Simulation summary

ordered W<sub>0.5</sub>Mo<sub>0.5</sub>Te<sub>2</sub> (space group P-6m2) was studied in rVV10, where its average electron effective mass equals 0.50 m_e.
Within PBEsol, pyrite-type RuS<sub>2</sub> (at 9 GPa) is found to have an average electron effective mass of 0.32 m_e.
Within TPSS, InAl<sub>5</sub>N<sub>6</sub> (space group P3m1) is found to have an average electron effective mass of 0.35 m_e.
GeSi5N8 (space group Pm) (+2% uniaxial strain along [010]) was studied in r2SCAN, where its average electron effective mass equals 0.46 m_e.